Task: estimate the DFT (r2SCAN) result for an H atom (neighbours Zn at 1.71 Å (which has 3 O), In at 1.91 Å (4 O); nearest O at 2.50 and 2.57 Å) at an O vacancy holding one H (charge 0; as H on metal; the missing O was bonded to 3 In and 1 Zn; nearest metals In at 2.1 Å, Zn at 2.3 Å, In at 2.5 Å, In at 2.8 Å and Ga at 3.0 Å) in non-crystalline InGaZnO4 (remark: not checked against measurements; a learned potential made the glass; this form is never the stable one in HSE06).
Answer: one-third of the trace of the ¹H hyperfine tensor 4.9 MHz, principal hyperfine parameter A_ii of ¹H (smallest in magnitude) 4.2 MHz, principal ¹H hyperfine coupling constant of intermediate magnitude 4.4 MHz and A_max(¹H) (hyperfine principal value of largest magnitude) 6.2 MHz